Calculated properties

compound; case; functional; remark; isotropic ²⁹Si hyperfine parameter A_iso [MHz]; axial component b of the ²⁹Si hyperfine tensor (A∥ = a + 2b) [MHz]
elemental silicon (Si); H–Au complex (H_{i}–Au_{Si}), charge +1, spin 1/2, about C1 symmetry, nucleus: Si with 4 Si at 2.35 to 2.36 Å, 3.8 Å from the atom with the most spin; DFT-HSE06; the isotropic part lacks core polarization; -17.3; -4.68